First-principles data

monoclinic Zr2Hf3SSe9 (Cm) by optB88-vdW -> computed smallest direct gap 0.621 eV